Computed values

When the O_C-N_C complex in 4H-silicon carbide (4H polytype, charge -1, on the C site with 4 Si at 1.89 Å and the C site with 4 Si at 1.88 to 1.90 Å) is calculated with r2SCAN, the atoms-in-molecules (AIM) charge of one silicon atom 1.6 Å from the defect's center is 1.97 e, the atoms-in-molecules (AIM) charge of one silicon atom 2.2 Å from the defect's center is 2.80 e, the atoms-in-molecules (AIM) charge of one silicon atom 2.3 Å from the defect's center is 2.82 e, the atoms-in-molecules (AIM) charge of one silicon atom 2.5 Å from the defect's center is 1.84 e, the atoms-in-molecules (AIM) charge of one silicon atom 2.6 Å from the defect's center is 2.81 e and the atoms-in-molecules (AIM) charge of one carbon atom 2.6 Å from the defect's center is -2.74 e.
We ran optB86b-vdW on r2SCAN geometries on vacancy-mediated migration of Mg in orthorhombic rhodium silicide (space group #62) (on Si's site, paired with a vacancy of Si, axes b < a < c) (remark: not checked against measurements) and found that its vacancy–solute binding energy, positive for attraction is 0.23 eV.
When a Ga atom (bonded to 4 O; to 5 O without the defect; 2.14 Å from the defect) at an O vacancy (charge +2; the missing O was bonded to 2 In, 1 Ga and 1 Zn; nearest metals In at 2.0 Å, Ga at 2.1 Å, In at 2.6 Å, Zn at 2.8 Å and Zn at 3.2 Å) in amorphous indium gallium zinc oxide with an atomic ratio of In:Ga:Zn = 3:1:2 is calculated with r2SCAN (remark: not checked against measurements; a learned potential made the glass; includes a lasting rearrangement of the glass; without the cell's charged background, about 0.2 eV higher per unit of positive charge; with the core hole its sign may differ), the Ga 1s binding energy shift without final-state effects, relative to the Ga average in the defect-free film is 0.14 eV and the ΔE_B(Ga 1s, initial state) with respect to the same site in the defect-free cell is 0.43 eV.
When gaseous ZnH(tBu) (name: (tert-butyl)hydridozinc) is calculated with G0W0@ωB97X-D3(BJ)//ωB97X-D3(BJ), the binding energy of occupied level 1 counted down from the HOMO, degenerate levels counted once is 8.8 eV.
We ran RPBE on rescaled rev-vdW-DF2 geometries on Ni_Ta defect at a depth of 3.7 Å in N-terminated ε-TaN(10-11) (remark: the same calculation in rev-vdW-DF2 missed its lab check on pure metals) and found that its substitution energy relative to bulk Ta and ferromagnetic bulk Ni is 3.86 eV.
When the ligand transfer F* + SiFCl3 → Cl* + SiF2Cl2, which hands Cl to a top Zn atom (originally bonded to 4 F and 1 O) on surface-fluorinated wurtzite ZnO(10-10), θ(F) = 11.9 nm⁻² (1.34 nm² cell) is calculated with transition-state theory on rev-vdW-DF2//r2SCAN+rVV10 (remark: r2SCAN+rVV10 missed its lab check on barriers; the surface is metastable, as it has a lower form), the log10 of the rate of passing over the activation barrier in s⁻¹ per available site, gas reactant at 1 Torr, 150 °C is -1.6, the log10 of the rate of passing over the activation barrier in s⁻¹ per available site, gas reactant at 1 Torr, 250 °C is -1.1, the log10 of the rate of passing over the activation barrier in s⁻¹ per available site, gas reactant at 1 Torr, 350 °C is -0.8, the base-10 logarithm of the forward rate constant in s⁻¹ at 150 °C, with the adsorbed state as the initial state is 6.0, the base-10 logarithm of the forward rate constant in s⁻¹ at 250 °C, with the adsorbed state as the initial state is 7.2 and the base-10 logarithm of the forward rate constant in s⁻¹ at 350 °C, with the adsorbed state as the initial state is 7.9.
When a surface Cu atom (bonded to 9 Cu, and to W of the adsorbate; 0.1 Å below the adsorbate-free surface's top heavy atom; one of 2 alike) beside the adsorbed product of the step W(CO)5* → W(CO)4* + CO* (earlier: W(CO)6 dissociates at its bond to CO) on adsorbate-free Cu (111) facet (coverage 1.14 per nm²) is calculated with r2SCAN ΔSCF on r2SCAN+rVV10 geometries (remark: its lab check passed, but had no case like this; the product may have lower forms), the BE(Cu 2p3/2) relative to the Fermi edge with single-line experimental calibration is 932.71 eV, the XPS chemical shift of Cu 2p3/2 from the substrate component is -0.09 eV, the ΔBE_initial(Cu 2p3/2) vs. substrate peak is -0.12 eV and the final-state (screening) contribution to the Cu 2p3/2 binding energy shift from the substrate line is 0.03 eV.
We ran PBEsol on r2SCAN geometries on vacancy-mediated migration of Bi in cubic niobium carbide (space group #225) (on Nb's site, paired with a vacancy of Nb) (remark: the same calculation in r2SCAN missed its lab check; the ideal crystal is unstable in this method; an upper bound) and found that its activation energy of diffusion at a fixed vacancy concentration is 3.29 eV.
We ran DD-r2SCAN on Cr on La's site in hexagonal La2O3 (space group P-3m1) (net spin 5 μB at charge -2 and 4 μB at charge -3) (remark: one charge is never the lowest (negative U); the spin is unsure; it has rearranged away from the named sites; from an extrapolated curve; such values missed their lab check) and found that its E_rel (q = -3, from the q = -2 geometry) is 1.02 eV and its electron–phonon coupling strength (Huang–Rhys factor) in charge state -3, from the geometry of charge state -2 is 57.
We ran r2SCAN+rVV10 on the etch step *AlCl + HCl(g) → *AlCl-Cl + H (on 1 N), where Cl is shared with Al (HCl splitting its H-Cl bond; once the site has reacted with 1 HCl) on pristine AlN(10-10) (0.93 nm² cell) (remark: the molecule first splits at other atoms; the saddle covers only a later part of the step; charges from the smooth valence density) and found that its Bader charge of the reacting Al atom at the transition state is 2.40 e, its Bader charge of the reacting N atom at the transition state is -2.03 e, its Bader charge of the reacting Cl atom at the transition state is -0.84 e and its Bader charge of the reacting H atom at the transition state is 0.41 e.
We ran r2SCAN+rVV10 on a Cl atom (bonded to Si, and to Hf of the surface) of intact adsorbed Si2Cl6 on bare m-HfO2(001) surface (coverage 0.95 per nm²) (remark: the surface is metastable, as it has a lower form; at best metastable, as a reacted form is lower) and found that its d_Cl-Si is 2.19 angstrom, its Cl–Hf bond length to the surface is 2.71 angstrom and its height above the topmost non-hydrogen atom of the adsorbate-free surface is 1.5 angstrom.
When an interstitial Sr atom in sp²-bonded a-BN (Fermi level at mid-gap) is calculated with DD-PBE0 on r2SCAN geometries (remark: not checked against measurements; the glass is a bond-switching model), the minimum-energy charge state q is 2 e.
We ran HSE06 on a Si dangling bond (backed by three C) near the interface of SiO2 on the polar faces of 4H-SiC (model 3) (0.6 Å into the 4H-SiC from interface 1, the Si face, (0001), of 4H-SiC against SiO2, total charge 0, reaction: Si• + H2O → Si-OH + H) (remark: one path at one site in one model; the released atom ends up bonded, not free; the top is that of the reactants' approach, before the bond breaks; not checked against measurements) and found that its TS energy referenced to the separated reactants, neutral dangling bond and gas-phase H2O is 0.12 eV.
We ran r2SCAN+rVV10 on wurtzite Zn0.67Mg0.33O doped with Li on 4.17% of cation sites and charge-compensated by vacancies on 2.08% of the O sites (stress-free, one quasi-random Zn30Mg16Li2O47 cell) and found that its mean dimensionless internal parameter, u is 0.3861.
We ran PBEsol ΔSCF on HSE06 geometries on an O atom (bonded to 2 Si at 1.60 to 1.72 Å with an angle of 138°; 3.4 Å from the defect's centre; 0.1 Å into the amorphous SiO2 from the interface) at interstitial H (charge -1; 2.6 Å into the Si from the interface) in a stack of SiO2 on Si(110) (remark: atoms' shifts narrowly missed their lab check; one small model of the interface) and found that its O 1s chemical shift from the average binding energy in the bulk-like region of the amorphous SiO2 in the absence of the defect is -2.15 eV, its O 1s core-level shift in the initial-state approximation, relative to the average for atoms inside the amorphous SiO2 in the absence of the defect is -0.93 eV and its O 1s binding energy shift arising from final-state effects, relative to the average line inside the amorphous SiO2 in the absence of the defect is -1.22 eV.
We ran r2SCAN+rVV10 on a surface In atom (bonded to 3 P, and to O of the adsorbate; 0.5 Å below the adsorbate-free surface's top heavy atom) beside intact adsorbed RuO4 on bare InP(110) (coverage 0.68 per nm²) (remark: partly dissociated, with a bond stretched by over 18%; at best metastable, as a reacted form is lower) and found that its smallest bond length d(In–P) is 2.52 angstrom, its longest In–P bond length is 2.57 angstrom and its bond length between surface In and adsorbate O is 2.23 angstrom.
When the O_i-Si_Hf complex in ordered Hf0.5Zr0.5O2 (space group #7) (polar orthorhombic phase, Hf and Zr in alternate (001) planes, charge +2, at a 4-fold site of O, C1 symmetry, local vibrational mode: the 4th highest of 5, mainly a stretch of O-Si) is calculated with r2SCAN, the mode kinetic energy fraction on O at 1.64 Å from the defect's Si is 0.55, the mode kinetic energy fraction on the defect Si is 0.33 and the mode kinetic energy fraction on O at 1.65 Å from the defect's Si is 0.05.
We ran LAK on r2SCAN geometries on an O atom (bonded to 2 In and 1 Zn; to 2 In and 2 Zn without the defect; 3.37 Å from the defect) at an O vacancy (charge 0; the missing O was bonded to 2 In and 2 Zn; nearest metals Zn at 1.5 Å, In at 1.9 Å, In at 2.3 Å, Zn at 2.3 Å and Zn at 3.5 Å) in amorphous indium gallium zinc oxide with an atomic ratio of In:Ga:Zn = 3:1:1 (remark: such values missed their lab check; a learned potential made the glass; it may ionize in a larger cell; the sign means little, as η is near 1) and found that its electric quadrupole coupling constant C_Q of the O-17 nucleus is -3.10 MHz.
We ran r2SCAN+rVV10 on a cluster of 5 Nb atoms on the bare ZrN(100) surface (unreacted with the surface) (remark: this method missed its lab check) and found that its heaped or upright form energy, taken relative to the flat-lying form is 0.07 eV.
We ran rev-vdW-DF2//r2SCAN+rVV10 on the reaction HCl(g) → Cl(surface) + 1/2 H2(g) on 8.2 Cl atoms nm⁻² on initially bare CoSi2(111) ending in a Si-Co-Si trilayer (1.10 nm² cell) (remark: not checked against measurements) and found that its average reaction energy from zero to this coverage is -1.23 eV.
We ran r2SCAN+rVV10 on a 6-atom Nb cluster on bare Si(100), with buckled dimers (p(2×2)) (remark: this method missed its lab check; reactions weren't searched for, so a lower one may exist) and found that its energy of the surface-bond-breaking configuration relative to the lowest-energy intact configuration is -1.14 eV.
We ran HSE06 on r2SCAN+rVV10 geometries on P-substituted zinc blende AlN (4.17% of anion sites) (stress-free, Al48P2N46 cell) (remark: not checked against measurements) and found that its valence band top measured from that of the wurtzite phase, using anion alignment is -0.11 eV and its CBM relative to wurtzite CBM (aligned at the anions) is -1.56 eV.
When gaseous Sc(OAc)3 (name: tris(acetato)scandium) is calculated with G0W0@ωB97X-D3(BJ)//ωB97X-D3(BJ) (remark: not checked against measurements), the binding energy of occupied level 7 counted down from the HOMO, degenerate levels counted once is 16.1 eV, the binding energy of occupied level 8 counted down from the HOMO, degenerate levels counted once is 16.2 eV, the binding energy of occupied level 9 counted down from the HOMO, degenerate levels counted once is 16.4 eV, the binding energy of occupied level 10 counted down from the HOMO, degenerate levels counted once is 16.6 eV, the binding energy of occupied level 11 counted down from the HOMO, degenerate levels counted once is 18.5 eV and the binding energy of occupied level 12 counted down from the HOMO, degenerate levels counted once is 24.4 eV.
When the reaction O-H* + O-WCl5* → (O)2WCl4* + HCl (later ligand exchange; following O-H* + WCl6 → O-WCl5* + HCl; the grafted W is bonded to one O of the surface) on OH-covered a-SiO2 with 4.1 OH nm⁻² (1.45 nm² cell) is calculated with r2SCAN+rVV10 (remark: one patch of a glass that a learned potential made), the ZPE correction to the barrier is -0.05 eV.
We ran PBEsol on HSE06 geometries on C on O's site next to Ca on Al's site in α-Al2O3 (space group R-3c) (charge -1, spin 1, about C1 symmetry, nucleus: Al with 5 O at 1.85 to 1.98 Å and 1 C at 2.08 Å, 2.08 Å from the atom with the most spin) (remark: the isotropic part lacks core polarization) and found that its ²⁷Al Fermi contact coupling A_iso is 37.5 MHz and its ²⁷Al dipolar hyperfine coupling b (A_∥ = a_iso + 2b) is 5.73 MHz.
We ran BEEF-vdW on rev-vdW-DF2 geometries on an ordered monolayer of the carboxylic acid C7H6O2 (R-COOH → RCOO* + ½ H2, R = phenyl) on bare W(110) (remark: not checked against measurements; a small difference, which magnifies errors; at one density or more, a carboxylate has bent over, and binds through its carbon too; at one density or more, a ring has leant over, and binds through its carbons) and found that its incremental reaction energy per added molecule (3.54 → 4.04 nm⁻², negative if exothermic) is -0.9 eV and its incremental reaction energy per added molecule (4.04 → 4.72 nm⁻², negative if exothermic) is -4.0 eV.
When a free-standing (111) film of 5 cation layers cut from cubic (fluorite, Fm-3m) CeO2 (with 3 HCl taken up on each face per 51 Å² cell) is calculated with one-shot HSE06 on r2SCAN+rVV10 orbitals and geometries (remark: not checked against measurements), the γ_surf (mean of both faces, relative to the crystal and free HCl at 0 K) is -0.15 J/m^2, the ΔE relative to bulk Fm-3m fluorite and free HCl (0 K) is -46.9 meV per cation and the ΔE_ads per HCl vs. the bare slab (exothermic if negative) is -1.009 eV.
We ran DD-PBE0 on interstitial hydrogen in amorphous tin zinc oxide (Sn:Zn = 1:1) (155-atom sample no. 2, Fermi level at the conduction band minimum, against ½H2) (remark: a learned potential made the glass; not checked against measurements; corrected for the glass's own relaxation) and found that its defect formation energy at the lowest-energy site (q = -1, only the hydride counted for q = -1) is 0.21 eV.
When a Ta_Si center in zinc-blende Si0.5Ge0.5 (space group #216) (an ordered alloy, charge 0, spin 1/2, about D2d symmetry, nucleus: Ta with 4 Ge at 2.53 Å, part of the defect and with the most spin) is calculated with DD-PBE0 on HSE06 geometries (remark: transition-metal guests' couplings missed their lab check; much of the isotropic part may be the PAW potential's error; the PAW potential made test molecules' isotropic parts too large; the orbital term is left out, and may be large; the isotropic part lacks core polarization), the isotropic hyperfine coupling constant of ¹⁸¹Ta is -134 MHz.
When the Zr-O hydrolysis step in acidic wet etching of ZrO2 (modeled by the ZrF3-OZr(OH)3 cluster) with aqueous H3O⁺ (3 further explicit waters, etchant at 1 mol/L, hydrolysis) is calculated with ωB97M-V/SMD//B3LYP-D4 (remark: this method missed its lab check; includes the metal's uptake of water; the metal may hold too few waters; forms with a further bridge, which can be much lower, were left out), the Gibbs free energy of the reactant complex relative to the separated reactants at 25 °C is -127.5 kJ mol⁻¹.
When the reaction SiH2Cl2(g) + NH2* → NH(SiH2Cl)* + HCl(g) (exchange with a surface group; the two bonds swap partners) at a surface In atom on InN(0001) with H background coverage around the reaction site (H on three top atoms in four, a neighbouring In bears H, 1.30 nm² cell) is calculated with RPBE//r2SCAN+rVV10 (remark: not checked against measurements; the surface rearranged as it relaxed), the binding energy before reaction (negative if bound) is 0.17 eV, the energy of reaction between isolated reactants and isolated products is 0.53 eV, the reaction energy from separated reactants to adsorbed products, before desorption is 0.60 eV and the energy of desorption of the gaseous product is -0.07 eV.
We ran HSE06 on an O vacancy decorated with 2 F atoms in the interfacial region of orthorhombic HfO2(100) on amorphous SiO2 (0.7 Å into the orthorhombic HfO2 from interface 1) (remark: one site in one model; a lower state of another sort isn't counted; includes a wider rearrangement of the stack; not checked against measurements) and found that its binding energy (positive if bound) relative to 2 separate atoms of interstitial F 4.6 Å into the orthorhombic HfO2 (Fermi level at the VBM of orthorhombic HfO2) is 7.44 eV and its binding energy (positive if bound) relative to 2 separate atoms of interstitial F 4.6 Å into the orthorhombic HfO2 (Fermi level at mid-gap of orthorhombic HfO2) is 3.98 eV.